Compound	Space group	Theory	Result
Cd₂AsCl	P3m1	PET-OMat-S (machine-learned potential)	arithmetic mean of the Voigt and Reuss shear moduli 8.05 GPa; Young's modulus E in the Hill approximation 21.70 GPa; C11 55.46 GPa; C12 35.26 GPa; C13 11.17 GPa; C33 23.13 GPa
GaEuO₃	C2/m	SevenNet-l3i5 (machine-learned potential)	arithmetic mean of the Voigt and Reuss shear moduli 41.57 GPa; Young's modulus E in the Hill approximation 111.5 GPa